Computed values

| Compound | Space group | Method | Bulk modulus [GPa] |
|---|---|---|---|
| Pd2CaSi | Pnma, No. 62 | DFT (r2SCAN) | 110 |
| Ag3RhY4 | P4/mmm, No. 123 | DFT (r2SCAN) | 81 |
| AgPdO3 | Cmmm | DFT (r2SCAN) | 178 |
| SnRhNd | P-62m, No. 189 | DFT (r2SCAN) | 108 |